Simulation summary

Calculations on S1 Ta1 Te3 Zr1 [P3m1, #156] with HSEsol yield a theoretical band-gap energy of 0.0 eV.
With TASK, we obtain for Cu2 Te3 Ti1 [P2₁/m, #11] a theoretical band-gap energy of 0.0 eV.
Calculations on Mn1 Pb4 [Fmmm, #69] (biaxially strained by -1% in the (001) plane) with GGA-PBEsol (remark: not the ground state) yield a theoretical band-gap energy of 0.0 eV.
With rev-vdW-DF2, we obtain for TiMo3S6Te2 [P3m1] (-1.6% biaxial strain in the (0001) plane) a theoretical band-gap energy of 0.0 eV.
With GGA-PBEsol, we obtain for stannite-type Cu₂CdSnS₄ (uniaxially strained by -1% along [100]) a theoretical band-gap energy of 0.0 eV. As measured, unstrained Cu2CdSnS4 (stannite, I-42m) has a band gap of 1.24 eV (300 K, direct, average or recommended value).
With r²SCAN+rVV10, we obtain for Sn2HfBr8 [C2/m] a theoretical band-gap energy of 2.6 eV.
With HISS, we obtain for Ni2 Si3 Sn1 Sr2 [Cm, #8] (uniaxially strained by +1.5% along [100]) a theoretical band-gap energy of 0.0 eV.
Calculations on LaTiP2 [R-3m] with HSE yield a theoretical band-gap energy of 0.0 eV.
Calculations on delta′-NbN [P6₃/mmc, #194] (sheared by +2.25% between the [0001] and [11̄00] axes) with LAK yield a theoretical band-gap energy of 0.0 eV. Measurements on unstrained NbN (phase not stated) find a band gap of 0 eV (a metal, no gap).
Calculations on As4 Te3 [R3̄m, #166] (biaxially strained by -1.6% in the (0001) plane) with HSE yield a theoretical band-gap energy of 0.0 eV.
Calculations on Ge1 H4 [P2₁2₁2₁, #19] with RS-DDH yield a theoretical band-gap energy of 8.8 eV.
Calculations on C24H10F24N10Ir2 [P-1] with DD-r²SCANH yield a theoretical band-gap energy of 6.4 eV.
Calculations on As2 B1 Ga2 P1 [Imm2, #44] (under biaxial strain of +3% in the (001) plane, other dimensions fixed) with SOGGA11-X yield a theoretical band-gap energy of 2.8 eV.
Calculations on Co1 Mo1 Ti3 V3 [Fmm2, #42] with HSE yield a theoretical band-gap energy of 0.0 eV.
With r²SCANh, we obtain for In4 O12 Sc1 Y3 [Pm, #6] a theoretical band-gap energy of 4.3 eV.
With HSE, we obtain for PuNi5 [P6/mmm] (+0.5% biaxial strain in the (0001) plane) a theoretical band-gap energy of 0.0 eV.